Computed values

Q: What does r2SCAN give for Al<sub>3</sub>AsIn<sub>3</sub>Sb<sub>5</sub> in Pmm2 (-1% equibiaxial strain in (001))?
A: The E(ε) − E(0) is 1.553 meV atom⁻¹ and the average in-plane normal stress (+ tensile, − compressive) is -0.807 GPa.

Task: estimate the PBEsol result for CuLaOSe in P4/nmm (uniaxial strain ε = +1% along [100]).
Answer: E(ε) − E(0) 0.719 meV atom⁻¹ and uniaxial stress (+ tensile, − compressive) 1.382 GPa

Task: estimate the SevenNet-0 (machine-learned potential) result for Cd5SSe2Te2 in R3m (+1% uniaxial strain along [0001]).
Answer: E(ε) − E(0) 0.439 meV atom⁻¹ and uniaxial stress (+ tensile, − compressive) 0.450 GPa

Task: estimate the PBEsol result for Al<sub>2</sub>MgS<sub>2</sub>Se<sub>2</sub> in I4<sub>1</sub>md (+3.6% equibiaxial strain in (001)).
Answer: E(ε) − E(0) 11.04 meV atom⁻¹ and average in-plane normal stress (+ tensile, − compressive) 2.358 GPa

Task: estimate the PBE result for RbCaInP2 in P-4m2 (-2.4% biaxial strain in the (001) plane).
Answer: E(ε) − E(0) 7.947 meV atom⁻¹ and average in-plane normal stress (+ tensile, − compressive) -1.559 GPa

Task: estimate the SevenNet-l3i5+D3(BJ) (machine-learned potential) result for CuP<sub>2</sub> in P2<sub>1</sub>/c ((010)-plane biaxial strain: +1%, cell clamped out of plane).
Answer: E(ε) − E(0) 2.163 meV atom⁻¹ and average in-plane normal stress (+ tensile, − compressive) 2.192 GPa

Q: What does LDA give for N<sub>3</sub>NbTaV in P3m1 (uniaxial strain ε = +1.5% along [0001])?
A: The E(ε) − E(0) is 5.183 meV atom⁻¹ and the uniaxial stress (+ tensile, − compressive) is 11.96 GPa.

Q: What does PBEsol give for SnPbS2 in P4/mmm (+3% shear strain between [110] and [001])?
A: The E(ε) − E(0) is 1.326 meV atom⁻¹ and the σ<sub>shear</sub> is 0.573 GPa.

Task: estimate the MACE-MPA-0 (machine-learned potential) result for Al<sub>2</sub>RhRu in P4/mmm (uniaxial strain ε = -1% along [110]).
Answer: E(ε) − E(0) 1.374 meV atom⁻¹ and uniaxial stress (+ tensile, − compressive) -3.248 GPa

Q: What does PET-OMAD-S (machine-learned potential) give for NbO<sub>10</sub>Ta<sub>3</sub> in Pm ((100)-plane biaxial strain: +4.5%, cell clamped out of plane)?
A: The E(ε) − E(0) is 85.47 meV atom⁻¹ and the average in-plane normal stress (+ tensile, − compressive) is 19.93 GPa.

Q: What does rev-vdW-DF2 give for MoO<sub>3</sub> in Cmcm (-0.8% equibiaxial strain in (010))?
A: The E(ε) − E(0) is 2.115 meV atom⁻¹ and the average in-plane normal stress (+ tensile, − compressive) is -3.197 GPa.

Task: estimate the PET-MAD-S 1.6 (machine-learned potential) result for FeO<sub>6</sub>RuTi<sub>2</sub> in R3 (uniaxial strain ε = -2.25% along [11-20]).
Answer: E(ε) − E(0) 2.146 meV atom⁻¹ and uniaxial stress (+ tensile, − compressive) -3.260 GPa

Task: estimate the PBEsol result for Au<sub>3</sub>Co<sub>3</sub>Sn<sub>2</sub> in P-6m2 ((0001)-plane biaxial strain: +3%, cell clamped out of plane) (remark: doubtful).
Answer: E(ε) − E(0) 21.39 meV atom⁻¹

Task: estimate the SevenNet-l3i5 (machine-learned potential) result for Hf2Zr3O10 in R-3m (+1% biaxial strain in the (0001) plane).
Answer: E(ε) − E(0) 1.883 meV atom⁻¹ and average in-plane normal stress (+ tensile, − compressive) 2.669 GPa

Task: estimate the PBEsol result for zinc blende SeZn (-0.75% equibiaxial strain in (110)).
Answer: E(ε) − E(0) 1.091 meV atom⁻¹ and average in-plane normal stress (+ tensile, − compressive) -0.916 GPa

Q: What does PET-OMat-S (machine-learned potential) give for CaMnO<sub>2</sub> in C2/m (-2.4% equibiaxial strain in (001))?
A: The E(ε) − E(0) is 11.61 meV atom⁻¹ and the average in-plane normal stress (+ tensile, − compressive) is -6.317 GPa.

Q: What does PBEsol give for Mg<sub>2</sub>O<sub>3</sub>Zn in P-3m1 (-2.4% equibiaxial strain in (0001))?
A: The E(ε) − E(0) is 13.20 meV atom⁻¹ and the average in-plane normal stress (+ tensile, − compressive) is -9.665 GPa.

Q: What does PET-MAD-S 1.6 (machine-learned potential) give for Lu2GaScO6 in P-6m2 (+4.5% uniaxial strain along [1-100], other dimensions held)?
A: The E(ε) − E(0) is 19.48 meV atom⁻¹ and the uniaxial stress (+ tensile, − compressive) is 10.67 GPa.

Q: What does PET-OMat-S (machine-learned potential) give for Ni<sub>2</sub>Pt in I4/mmm (uniaxial strain ε = +1.6% along [110])?
A: The E(ε) − E(0) is 1.858 meV atom⁻¹ and the uniaxial stress (+ tensile, − compressive) is 2.930 GPa.

Q: What does LDA give for Al3As2Sb in I-4m2 (+2% biaxial strain in the (001) plane, other dimensions held)?
A: The E(ε) − E(0) is 8.869 meV atom⁻¹ and the average in-plane normal stress (+ tensile, − compressive) is 2.810 GPa.

Task: estimate the PBE result for AlAsGa<sub>2</sub>P<sub>2</sub> in P3m1 (+2% [1-100] uniaxial strain, lateral dimensions fixed).
Answer: E(ε) − E(0) 3.621 meV atom⁻¹ and uniaxial stress (+ tensile, − compressive) 2.689 GPa

Q: What does PBEsol give for Ge<sub>2</sub>HfO<sub>8</sub>Zr in I-4 (uniaxial strain ε = -4.5% along [001])?
A: The E(ε) − E(0) is 20.14 meV atom⁻¹ and the uniaxial stress (+ tensile, − compressive) is -14.08 GPa.

Q: What does PET-OMAD-S (machine-learned potential) give for Hf<sub>2</sub>N<sub>4</sub>TiZr in Cm (-3% equibiaxial strain in (010))?
A: The E(ε) − E(0) is 30.80 meV atom⁻¹ and the average in-plane normal stress (+ tensile, − compressive) is -15.94 GPa.

Task: estimate the rigid-ion Morse (force field) result for MgO in Fm-3m (-1.2% equibiaxial strain in (001)).
Answer: E(ε) − E(0) 2.941 meV atom⁻¹ and average in-plane normal stress (+ tensile, − compressive) -4.249 GPa